DFT results

At the MACE-MPA-0 (machine-learned potential) level, YBr3 (P63/m) (on the lattice of CeBr3) shows a c11 of 9.70 GPa, a c12 of 10.11 GPa, a c13 of 26.20 GPa, a c33 of 56.35 GPa and a c44 of 22.02 GPa.